{"compound": "KAg4F7", "space_group": "Cm, no. 8", "method": "HSE", "calculated smallest valence-to-conduction band separation at the same k-point [eV]": 2.09}
{"compound": "Ni7Pt4", "space_group": "P-1", "method": "r²SCAN", "average volume of nickel atoms by Bader partitioning [Å3]": 10.5, "average volume of platinum atoms by Bader partitioning [Å3]": 16.3}
{"compound": "KCeAgSe3", "space_group": "P21/m", "method": "r²SCAN+rVV10", "E_above_hull [meV per atom]": 22, "cohesive energy per atom [eV/atom]": 4.15, "crystallographic density Dx [g/cm³]": 5.11}
{"compound": "Sc4Au3Ga", "space_group": "R-3m, no. 166", "method": "r²SCAN", "average volume of scandium atoms by Bader partitioning [Å3]": 11.2, "average volume of gold atoms by Bader partitioning [Å3]": 28.7, "average volume of gallium atoms by Bader partitioning [Å3]": 23.2}